{"formula": "(100)-oriented RuZr5 surface", "sg": "C2/m, #12", "case": "20.5 Å thick film", "xc": "r2SCAN", "average nearest-neighbor distance [Å]": 2.846, "distance between the top and bottom atomic planes of the slab [Å]": 18.71, "minimum nearest-neighbour distance [Å]": 2.694}
{"formula": "Fe3As", "sg": "Pm-3n, #223", "xc": "PBEsol", "a-axis length [Å]": 4.540}
{"formula": "(100)-oriented VCaAs2O8 surface", "sg": "C2/m, #12", "case": "4.0 Å thick film", "xc": "HSEsol", "total magnetic moment per atom [μB/atom]": 0.08}
{"formula": "wurtzite-stannite SnCdCu2S4", "case": "substitutional P impurity at the S site (P(S)) (site 2 of 3), 12.5% P doping", "xc": "HSE06", "calculated maximum bandgap in the neighbourhood of the Fermi energy [eV]": 0.871, "calculated electronic gap between occupied and empty levels [eV]": 0.000, "observed": "undoped SnCdCu2S4 (tetragonal, I-42m): band gap 1.38 eV"}
{"formula": "Ba2MgAl2As4", "sg": "C2/m", "case": "(010) surface, 6.1 Å film", "xc": "r2SCAN+rVV10", "remark": "doubtful: the cell's symmetry or starting geometry may have kept it from a lower structure", "E_vac − EF [eV]": 3.36}
{"formula": "Mg4YPt2", "sg": "P42/mnm", "xc": "r2SCAN", "electronic density of states near the Fermi level (within about 0.4 eV) [states/eV per atom]": 0.504}
{"formula": "Ni2MgCa2", "sg": "P4/mbm, #127", "xc": "HSE06", "electronic density of states near the Fermi level (within about 0.4 eV) [states/eV per atom]": 0.469}
{"formula": "c-Zr3N4", "sg": "I-43d, #220", "case": "substitutional Pb impurity at the Zr site (Pb(Zr)), site fraction 1/12", "xc": "r2SCAN+rVV10+SOC", "ΔE_sub [eV]": 7.95}